Task: estimate the PBEsol result for Au₆Sn₂Bi (C2/c).
Answer: B_0 93 GPa

Q: What does PBEsol give for Al2B4As3PSb2 (Cm)?
A: The B_0 is 99 GPa.

Task: estimate the r2SCAN result for Fe₂Pd₂Ni₅ (C2/m).
Answer: B_0 198 GPa

Q: What does PET-OMAD-S+D3(BJ) (machine-learned potential) give for Hf₆In₂S (Fm3̄m)?
A: The B_0 is 113 GPa.